First-principles data

Calculations on NaCaLuF6 (space group P3) with GGA-PBEsol yield an enthalpy of formation of -3.76 eV per atom. With HSE, we obtain for copper(II) sulphide (CuS) (space group P63/mmc, #194) (remark: doubtful: it includes the strain energy of another functional's geometry) an enthalpy of formation of 0.03 eV per atom. As measured, CuS (covellite, P63/mmc) has a formation enthalpy of -53.1 kJ/mol, or -0.275 eV/atom (298.15 K). With r2SCAN-L, we obtain for Ni9ZnBi2 (space group P4/mmm, #123) an enthalpy of formation of 0.08 eV per atom. Calculations on La2NiO4 (space group I4/mmm) with r²SCAN yield an enthalpy of formation of -2.97 eV per atom. With BEEF-vdW, we obtain for Co5Mo3 (space group P4/mmm, #123) (remark: doubtful: it includes the strain energy of another functional's geometry) an enthalpy of formation of 0.16 eV per atom. With r²SCAN, we obtain for AuInGa4Se8 (space group P-42m, #111) an enthalpy of formation of -0.61 eV per atom. With r2SCAN+rVV10, we obtain for NiAg5 (space group Cmmm, #65) (remark: doubtful: it includes the strain energy of another functional's geometry) an enthalpy of formation of 0.14 eV per atom. With r²SCAN, we obtain for W2P3 (space group C2/m, #12) an enthalpy of formation of -0.40 eV per atom. Calculations on CrCu3 (space group Pm-3m, #221) with GGA-PBEsol (remark: not the ground state) yield an enthalpy of formation of 0.29 eV per atom. With N12, we obtain for Zr2IrRu3 (space group R-3m, #166) (remark: doubtful: it includes the strain energy of another functional's geometry) an enthalpy of formation of -0.45 eV per atom. With MACE-MPA-0 (machine-learned potential), we obtain for Mn5Te4 (space group I4/m, #87) an enthalpy of formation of -0.12 eV per atom. With GGA-PBEsol, we obtain for Ti3Te4 (space group R-3, #148) an enthalpy of formation of -0.65 eV per atom.